Calculated properties

MACE-MPA-0 (machine-learned potential) gives In$_{2}$Ga$_{2}$PN$_{2}$Sb (P$\bar{4}$) (m/n superlattice, m = 2, n = 2) a Debye temperature Θ$_{D}$ from the average sound velocity of 264.1 K.
PET-MAD-S 1.6 (machine-learned potential) gives CsKAgF$_{5}$ (Pmmm) (m/n superlattice, m = 1, n = 1) a Debye temperature Θ$_{D}$ from the average sound velocity of 157.6 K.
PET-MAD-S 1.6 (machine-learned potential) predicts that CsRbCu$_{2}$SSe (Amm2) (m/n superlattice, m = 1, n = 1) has a Debye temperature Θ$_{D}$ from the average sound velocity of 147.3 K.
r2SCAN predicts that NbMoAs$_{2}$ (C2) (m/n superlattice, m = 3, n = 3) has a Debye temperature Θ$_{D}$ from the average sound velocity of 452.1 K.
PBEsol predicts that AlAg (P$\bar{3}$m1) (m/n superlattice, m = 2, n = 2) has a Debye temperature Θ$_{D}$ from the average sound velocity of 260.1 K.
PET-MAD-S 1.6 (machine-learned potential) predicts that WRu$_{3}$Al$_{2}$ (Cmmm) has a Debye temperature Θ$_{D}$ from the average sound velocity of 455.1 K.
PET-OMat-S (machine-learned potential) predicts that FeCo$_{3}$Ga$_{2}$ (Cmmm) has a Debye temperature Θ$_{D}$ from the average sound velocity of 420.9 K.
PET-OMAD-S (machine-learned potential) predicts that ZnCdTaN3 (Cm, no. 8) (SL with (m, n) = (1, 1)) has a Debye temperature Θ$_{D}$ from the average sound velocity of 324.6 K.
EAM (force field) gives Cu$_{3}$Ag$_{3}$Al$_{2}$ (Pmm2) (m/n superlattice, m = 1, n = 1) a Debye temperature Θ$_{D}$ from the average sound velocity of 273.6 K.
PET-OMAD-S (machine-learned potential) predicts that TaRuGe (Pnma) has a Debye temperature Θ$_{D}$ from the average sound velocity of 346.4 K.
MACE-MPA-0+D3(BJ) (machine-learned potential) predicts that InGaAs2 (P3m1) (3 + 3 superlattice) has a Debye temperature Θ$_{D}$ from the average sound velocity of 242.2 K.
r2SCAN gives CoInSn (P4/mbm) (m/n superlattice, m = 1, n = 1) a Debye temperature Θ$_{D}$ from the average sound velocity of 307.9 K.